Task: estimate the r2SCAN result for Ba1 In1 Pt1 Sn2 [Imm2].
Answer: DOS(EF) 0.41 per eV per atom

Q: What does HSE06 give for Ba2Co(BO3)2 [C2/m]?
A: The theoretical smallest valence-to-conduction band separation at the same k-point is 4.63 eV.